Computed values

compound  symmetry  system  method  remark  ¹¹⁹Sn isotropic hyperfine parameter [MHz]  A_dip(¹¹⁹Sn) (A∥ = A_iso + 2A_dip) [MHz]
rutile SnO2  P42/mnm  Mo on Sn's site, charge 0, spin 1, about C2h symmetry, nucleus: Sn with 6 O at 2.06 to 2.08 Å, 3.2 Å from the atom with the most spin, mean of 2 alike  HSE06 hybrid DFT  the isotropic part lacks core polarization  -380  -4.91